Ta2V2CN (P3m1), on the lattice of Ta2Nb2CN by WC => electronic density of states near the Fermi level (within about 0.2 eV) 0.551 states/eV per atom
fluorite-type cobalt disilicide (Fm-3m), ε = -3% along [111], all other strain components zero by PBEsol => electronic density of states near the Fermi level (within about 0.2 eV) 0.331 states/eV per atom, mean magnitude of the group velocity on the Fermi surface 7.560 10⁵ m/s, unscreened plasma energy averaged over polarisation directions 6.563 eV, ab-plane unscreened plasma frequency 6.521 eV, unscreened plasma frequency along c 6.647 eV, direction-averaged ρλ 9.134 10⁻¹⁶ Ω m²; vs observed: unstrained CoSi2 (Fm-3m): plasma energy = 5.8 eV (optical)
Zr2CoSi2 (C2/m) by GAM => electronic density of states near the Fermi level (within about 0.2 eV) 0.667 states/eV per atom
WGe2 (tungsten digermanide) (I4/mmm), +1% [110] uniaxial strain by HSE06 => electronic density of states near the Fermi level (within about 0.2 eV) 0.102 states/eV per atom, strain energy 1.814 meV per atom, tension-positive uniaxial stress 3.970 GPa
PtNi2Al3 (P4/mmm) by vdW-DF => electronic density of states near the Fermi level (within about 0.2 eV) 0.399 states/eV per atom
CuNiTiSi2 (I-4m2), fixed ZrNiCuSi2 cell by LAK => electronic density of states near the Fermi level (within about 0.2 eV) 0.367 states/eV per atom
Ti2SiC (P4/mmm) by MS1 => electronic density of states near the Fermi level (within about 0.2 eV) 0.148 states/eV per atom
AuPtMg2Ba (I4mm) by r2SCAN+SOC => electronic density of states near the Fermi level (within about 0.2 eV) 0.395 states/eV per atom
CoLaP (I4_1md), +1.6% isotropic strain within the (001) plane by r2SCAN => electronic density of states near the Fermi level (within about 0.2 eV) 1.052 states/eV per atom, strain energy 5.361 meV per atom, ⟨σ∥⟩ (tension positive) 2.706 GPa
SnIn2GeAs2 (P1) by PBEsol => electronic density of states near the Fermi level (within about 0.2 eV) 0.222 states/eV per atom
HfTiZnIn (P4mm), -1.2% biaxial strain in the (001) plane by r2SCAN+SOC => electronic density of states near the Fermi level (within about 0.2 eV) 0.915 states/eV per atom, mean magnitude of the group velocity on the Fermi surface 2.782 10⁵ m/s, strain energy 2.368 meV per atom, ⟨σ∥⟩ (tension positive) -1.848 GPa
Hf4GeSi (I422) by HSE12 => electronic density of states near the Fermi level (within about 0.2 eV) 0.322 states/eV per atom